Simulation summary

formula; system; method; remark; result
amorphous SiO2 with one OH group per six Si atoms (Si36O75H6 model); reaction Si-O + CH3OH → Si-OCH3 + H-O of one molecule with one Si-O bond, at one 1.61 Å bond picked for a low product, with the attacked Si bonded to 4 O, and the leaving O to 2 Si at an angle of 141° to the bond; rev-vdW-DF2 on r2SCAN+rVV10 geometries; "the same calculation in r2SCAN+rVV10 missed its lab check on reaction energies; the glass is a bond-switching model"; ΔE_r with respect to the isolated gas molecule and the empty glass host (exothermic if < 0) -0.71 eV
bare Si(001)-2×1; reaction H2O(g) → OH* + H* (dissociative adsorption) at facing atoms of two dimer rows (bare Si and bare Si), 2.36 nm² cell; RPBE//r2SCAN+rVV10; "not checked against measurements; a state with two lone dangling bonds may have a lower, spin-polarized form"; reaction energy ΔE (separated reactants → product) -1.73 eV
reaction cyclo[CCHCH2CHCHCHCHCH]* → cyclo[CCCH2CHCHCHCHCH]* + H* on Al/Cu-terminated θ-CuAl2(101); -; optB88-vdW//rev-vdW-DF2; not checked against measurements; ΔE_rxn (species adsorbed separately) 0.08 eV
CHCHCHC* dissociation into CHCHCH* and C* on Rh(100); -; optB88-vdW//rev-vdW-DF2; not checked against measurements; ΔE_rxn (species adsorbed separately) -0.57 eV
unpassivated clean GaN(11-20) surface; "reaction Mg(C5H5)2(g) → MgC5H5* + C5H5* (dissociative adsorption; MgC5H5 goes to the Ga atom and C5H5 to the N atom) at two top atoms that face each other across a trough (bare Ga and bare N), 1.14 nm² cell"; rev-vdW-DF2//r2SCAN+rVV10; "not checked against measurements; one fragment hasn't reached its own site"; reaction energy from separated reactants to product -0.51 eV
GeSe2 (amorphous); reaction Se-Se + CH3OH → Se-OCH3 + H-Se of one molecule with one Se-Se bond, at one 2.38 Å bond picked for a low transition state, with the attacked Se bonded to 1 Ge and 1 Se, and the leaving Se to 1 Ge and 1 Se at an angle of 96° to the bond; r2SCAN on r2SCAN+rVV10 geometries; "the same calculation in r2SCAN+rVV10 missed its lab check on reaction energies; a learned potential made the glass; counted from a lower form of the glass"; ΔE_r with respect to the isolated gas molecule and the empty glass host (exothermic if < 0) 1.26 eV
decomposition of chemisorbed or physisorbed C2H4 to surface-bound CH2CH and H on Al/Ru-terminated RuAl(110); -; RPBE//rev-vdW-DF2; not checked against measurements; ΔE_rxn (species adsorbed separately) -0.13 eV
the reaction Hf(HN(CH3)2)(N(CH3)2)2(NH2)* → Hf(N(CH3)2)2(NH2)* + HN(CH3)2* on Hf/N-terminated HfN(100); -; optB88-vdW//rev-vdW-DF2; this method puts whole depositions too far uphill; ΔE_rxn (species adsorbed separately) -0.04 eV